Na2Zn15Al2 (R-3m)
functional: DFT-PBEsol
ΔEf: -0.02 eV per atom